Calculated properties

Calculations on the point defect As_Ge (next to 3 Ge and 1 Sn) in Sn3Ge2 [Cm] (site fraction 1/12) with r2SCAN meta-GGA yield a lattice constant a of 14.56 Å, a lattice constant b of 4.446 Å, a lattice constant c of 10.71 Å, a mean distance from the doped site to its 4 nearest neighbours of 2.617 Å and a change in volume per atom of 0.585 %.